First-principles data

LDA predicts that PtZn7Ag in Fmm2, #42 (remark: doubtful: it includes the strain energy of another functional's geometry) has a mixing energy relative to PtZn8 and PtAg8 in the I4/mmm structure of -22.98 meV/atom.